Crystal & Symmetry & System & Functional & Remark & Result \\
\hline
Zn$_6$S$_2$Se$_3$Te & P3m1, no. 156 & As-on-Se substitution (site 1 of 3), sublattice concentration 1/9 & DFT-LDA & doubtful: it includes the strain energy of another functional's geometry & substitution energy E$_{sub}$ 1.8 eV \\
Nb$_2$W$_3$C$_2$N$_3$ & P$\bar{6}$m2, no. 187 & - & DFT (PBE) & - & electronic density of states near the Fermi level (within about 0.4 eV) 0.297 states/eV per atom \\
PbSi5 & P3m1 & (11-20) surface, 6.0 Å film & DFT-LDA & doubtful: it includes the strain energy of another functional's geometry & E$_{surf}$ 1.0 J m-2 \\
HfWCN & P3m1 & (11-20) surface, 7.4 Å film & DFT (PBEsol) & - & E$_{surf}$ 3.1 J m-2 \\
Ag3In & - & (111) film, about 10 Å thick, with Li for the outermost Ag & DFT (PBE) & - & vacuum work function 3.6 eV \\
tantalum mononitride & - & (11$\bar{2}$0) thin film, thickness of about 10 Å, with substitution of the outermost Ta by Mo & SCAN & - & vacuum work function 4.6 eV \\
D03-ordered triiron aluminide & - & Zn-on-Al substitution, sublattice concentration 1/8 & DFT (PBEsol) & - & electronic density of states near the Fermi level (within about 0.4 eV) 0.971 states/eV per atom; spin polarisation near the Fermi level -27.14 %; net spin magnetic moment per cell 46.89 Bohr magnetons; max. atomic spin moment m$_s$ 2.296 Bohr magnetons \\
ordered Sn$_{0.25}$Si$_{0.75}$C & P3m1, no. 156 & (11$\bar{2}$0)-oriented surface, 8.0 Å slab & PBEsol+D3(BJ) & doubtful: it includes the strain energy of another functional's geometry & E$_{surf}$ 2.6 J m-2 \\
Na$_3$HF$_2$ & C2/m, no. 12 & (100)-oriented surface, 15.1 Å slab & DFT (PBEsol) & - & calculated E$_{gap}$ 3.6 eV \\
InAs & P3m1 & neutral In interstitial, 36-atom cell, As-rich & r2SCAN+D3(BJ) & doubtful: it includes the strain energy of another functional's geometry & formation enthalpy 2.9 eV \\
BC$_2$N & P222$_1$, no. 17 & - & DFT (PBEsol) & - & E$_{form}$ -0.3 eV atom⁻¹ \\
Hf$_3$ZrTi$_2$N$_6$ & P$\bar{1}$, no. 2 & neutral N monovacancy (next to 3 Hf, 1 Ti and 2 Zr), relative to the pure elements, supercell of 24 atoms & DFT (PBEsol) & - & formation enthalpy 3.3 eV \\